DFT results

Within r2SCAN, the titanium molybdenum sulfide Ti2Mo3S10 (P3m1, #156) is found to have a states at Fermi level of 0.11 per eV per atom.
the thallium arsenide TlAs (R-3m, #166) was studied in r2SCAN, where its states at Fermi level equals 0.439 per eV per atom.
Mg2In (Pnma) was studied in r2SCAN, where its states at Fermi level equals 0.363 per eV per atom.
Cs2SeI4 (I4/mmm, #139) was studied in r2SCAN+rVV10, where its states at Fermi level equals 0.178 per eV per atom.
Within r2SCAN, ordered Y2Ga0.5Al0.5Si3 (P-6m2, #187) is found to have a states at Fermi level of 0.525 per eV per atom.